an N dangling bond (backed by two Si) near the interface of Si3N4 on the polar faces of Al0.25Ga0.75N, 3.4 Å into the amorphous Si3N4 from interface 2, the N face, (000-1), of Al0.25Ga0.75N against Si3N4 / HISS (remark: one site in one model; the same calculation in HSE06 missed its lab check) / 0/-1 trap level above the Al0.25Ga0.75N valence band edge 2.38 eV
oxygen vacancy (V_O) in the vicinity of the Al2O3/Al0.25Ga0.75N(0001) interface, Ga-face (0001) Al0.25Ga0.75N against a-Al2O3, interface 1, 1.1 Å into the amorphous side, local environment 2 Al + 1 Ga / TASK (remark: one site in one model; a metastable level in HSE06; the same calculation in HSE06 missed its lab check) / +1/0 trap level above the Al0.25Ga0.75N valence band edge 2.09 eV